DFT results

- V_O defect in the interface region of SiO$_2$ on Si(111), 2.2 Å into the amorphous SiO2 from interface 2, at a site bonded to 2 Si: HSE06 (remark: one site in one model; shallow levels aren't counted) q for all E$_F$ within the Si band gap 0.00 e